{"formula": "Al3 As7 In4", "sg": "Imm2, orthorhombic", "case": "neutral V_In (site 1 of 2), 28-atom simulation cell", "xc": "rMGGAC", "calculated maximum gap around the Fermi energy [eV]": 1.397, "calculated E_LUMO − E_HOMO [eV]": 0.000}
{"formula": "CsHSe", "sg": "R3m", "case": "neutral Se vacancy, 36-atom cell", "xc": "RS-DDH", "calculated maximum gap around the Fermi energy [eV]": 4.625, "calculated E_LUMO − E_HOMO [eV]": 4.625}
{"formula": "Cs3 F1 O4 S1", "sg": "P-43m, cubic", "case": "neutral O_i, 36-atom simulation cell", "xc": "optPBE-vdW", "calculated maximum gap around the Fermi energy [eV]": 3.561, "calculated E_LUMO − E_HOMO [eV]": 0.000}
{"formula": "Ga2 Se2 Te1", "sg": "I4_1md, tetragonal", "case": "Zr_Ga, 1/12 substitution", "xc": "DFT (PBEsol)", "calculated maximum gap around the Fermi energy [eV]": 1.210, "calculated E_LUMO − E_HOMO [eV]": 0.000}